First-principles data

DFT-PBE predicts that Hf substituting for Bi in Bi2O2Se in I4/mmm (1 in 10) has a unit cell dimension a of 3.934 Å, a unit-cell edge length c of 12.20 Å, an average distance from the dopant site to its 4 nearest neighbors of 2.079 Å and a volumetric strain based on volume per atom of -1.308 %.